Calculated properties

| Crystal | Symmetry | Case | Method | Remark | Result |
|---|---|---|---|---|---|
| orthorhombic intermetallic Ni₂AgAl₅ | Imm2, orthorhombic | - | EAM (force field) | doubtful: it relaxed to a cell whose proportions differ from the given one's by over 8%; without LO-TO splitting | ω_max(Γ) 296 1/cm |
| orthorhombic Ge1 Pt2 Si1 Ta2 | Pmc2₁, orthorhombic | cell parameters taken from Ta₂Ni₂GeSi | DFT-PBEsol | - | calculated VBM–CBM gap 0.00 eV |